DFT results

| formula | symmetry | method | remark | energy relative to the composition-weighted average of AgF and KF in their P63/mmc forms [meV per atom] |
|---|---|---|---|---|
| K3Ag5F8 | Amm2 | optB88-vdW | doubtful: it includes the strain energy of another functional's geometry | 18.94 |